Calculated properties

Task: estimate the r2SCAN result for TiTa3Si2 in Cmmm.
Answer: E_form -0.65 eV atom⁻¹

Q: What does PBEsol give for As2YZr in R-3m?
A: The density ρ is 6.38 g cm⁻³, the energy above the convex hull of competing phases is 21 meV per atom and the D(E_F) is 0.45 per eV per atom.

Q: What does r2SCAN give for Nb3Ir in Pm-3n?
A: The incompressibility is 234 GPa.

Q: What does HSEsol give for BeAl2C2 in Ibca?
A: The atomic volume is 9.9 A^3/atom.

Task: estimate the r2SCAN result for LaYN2 in Pna21.
Answer: incompressibility 99 GPa

Q: What does r2SCAN give for lead-tin yellow type I (Pb2SnO4) in P42/mbc?
A: The self-trapping energy of the hole polaron is 0.04 eV and the single-particle level of the hole polaron measured from the VBM is 0.89 eV.

In the lab, Ho (P63/mmc) shows a density of 8.8 g/cm³ (hexagonal, 293 K).
Task: estimate the r2SCAN result for hcp holmium in P63/mmc.
Answer: density ρ 8.66 g cm⁻³ and D(E_F) 0.851 per eV per atom

Task: estimate the r2SCAN+D4 result for GeSb2Te in R3m.
Answer: density ρ 6.09 g cm⁻³